Simulation summary

In experiments on PbSe (Fm-3m), the electron affinity is 4.2 eV. Within LDA, an atomically thin sheet of PbSe (Cmcm, #63) (4 layers thick) is found to have an electron affinity of 3.8 eV.